Computed values

formula  case  functional  remark  initial-state part of the C 1s shift (relative to C bonded to O and Fe in gaseous Fe(CO)5, a mean over 5 such atoms) [eV]
hydroxylated (-111) face of monoclinic-phase HfO2 bearing 2.3 terminal and 2.3 bridging OH groups per square nanometer  C atom (in C4FeO4; bonded to O and Fe; one of 4 alike) of the adsorbed product of the step Fe(CO)5 → Fe(CO)4* + CO, at a coverage of 0.76/nm²  r2SCAN ΔSCF on r2SCAN+rVV10 geometries  not checked against measurements; the product may have lower forms  -0.30